DFT results

[r²SCAN+rVV10] Ge(100)-(2×1), with one OH and one H on each dimer, and every OH on the same side of the row, after replacing 2.3 OH per nm² by Cl, 1.28 nm² cell (remark: this method missed its lab check on level shifts): shift of the vacuum level from the unmodified surface (against the potential deep in the slab) = 0.69 eV